Simulation summary

## Mg₄ZnCdO₆ (No. 12)
HSE results
CBM effective mass: 0.31 m_0

## In₃Al₂P₂Sb₃ (No. 160), (0001) biaxial strain, ε = +3%
LDA results
cell volume per atom: 29.1 Å³ per atom

## Ga₂AlP₃ (No. 119), (001) biaxial strain, ε = -0.75%
PET-OMat-S (machine-learned potential) results
strain-induced change in total energy: 0.963 meV/atom
average of the two in-plane principal stresses (tension taken as positive): -0.993 GPa

## Rh₄Au (No. 87)
PET-MAD-S 1.6 (machine-learned potential) results
cell volume per atom: 14.5 Å³ per atom

## ordered Sn₀.₂₅Si₀.₇₅ (No. 160), (0001) biaxial strain, ε = -1.6%
r²SCAN results
strain-induced change in total energy: 6.863 meV/atom
average of the two in-plane principal stresses (tension taken as positive): -3.013 GPa

## Al5PAs4 (I-4m2)
r²SCAN results
cell volume per atom: 22.4 Å³ per atom

## Rh₃Zn (No. 47)
HSE results
calculated band gap: 0.00 eV

## Ca₃ZnO₄ (No. 65), uniaxial [001] strain of -0.8%
GGA-PBEsol results
lowest ω_opt(Γ) (< 0 if imaginary): -60.10 cm^-1
relative permittivity ε_r (electronic contribution, averaged over directions): 4.257
isotropically averaged refractive index n(λ → ∞): 2.063